First-principles data

| crystal | system | theory | remark | log10 of the gas-surface reaction rate per available site (s⁻¹) at a reactant partial pressure of 1 Torr and 100 °C | log10 of the gas-surface reaction rate per available site (s⁻¹) at a reactant partial pressure of 1 Torr and 200 °C | log10 of the gas-surface reaction rate per available site (s⁻¹) at a reactant partial pressure of 1 Torr and 300 °C | log10 of the gas-surface reaction rate per available site (s⁻¹) at a reactant partial pressure of 1 Torr and 400 °C | log10 of the rate constant (s⁻¹) for reaction from the adsorbed state at 100 °C | log10 of the rate constant (s⁻¹) for reaction from the adsorbed state at 200 °C |
|---|---|---|---|---|---|---|---|---|---|
| α-cristobalite SiO2(101) at a hydroxyl coverage of 4.9 nm⁻² (one OH per silanol Si) | reaction Ga-O-H* + ZnEt2 → Ga-O-ZnEt* + C2H6 (next cycle's ligand exchange; following O-H* + GaMe3 → O-GaMe2* + CH4 and then O-GaMe2* + H2O → O-GaMe(OH)* + CH4 and then O-GaMe(OH)* + H2O → O-Ga(OH)2* + CH4; the grafted Ga is bonded to one O and one OH of the surface), simulation cell of area 1.63 nm² | transition-state theory on HSE06-D3(BJ)//r2SCAN+rVV10 | r2SCAN+rVV10 missed its lab check on barriers; the starting surface has a lower form | -1.7 | -1.3 | -0.9 | -0.7 | 1.3 | 3.8 |